First-principles data

orthorhombic Ba2CoTaO6 in No. 71
functional: r2SCAN+U
density: 7.66 g/cm³

trigonal Li17Ag3Sn6 in No. 157
functional: r²SCAN
density: 4.02 g/cm³